Ti2CCl2 MXene by r²SCAN+rVV10 → net spin moment 0.0 μ_B/atom